{"formula": "In-Ga-Zn oxide (amorphous, 3:2:1 metal atomic ratio)", "case": "O atom (neighbours Ga at 1.90 Å (which has 4 O), Ga at 1.95 Å (5 O), In at 2.07 Å (6 O)), quenched structure 3, no defects, broadening of 1 eV, energy axis shifted so the ZnO peak matches experiment", "xc": "r2SCAN with half a core hole", "remark": "such values missed their lab check; a learned potential made the glass", "onset of the O K-edge absorption (where the cross-section reaches 0.25 Mb) [eV]": 531.99, "centroid of the O K-edge absorption (over 528 to 548 eV) [eV]": 539.37, "peak energy of the O K-edge absorption (1st of 4 peaks) [eV]": 533.7, "peak energy of the O K-edge absorption (2nd of 4 peaks) [eV]": 538.3, "peak energy of the O K-edge absorption (3rd of 4 peaks) [eV]": 540.0, "peak energy of the O K-edge absorption (4th of 4 peaks) [eV]": 544.6}